Calculated properties

formula & space group & case & theory & strain energy [meV atom⁻¹] & uniaxial stress σ (positive in tension) [GPa] \\
\hline
RuIrNiCu & Pmm2 & -1% uniaxial strain along [100] & PET-OMat-S (machine-learned potential) & 1.374 & -3.466 \\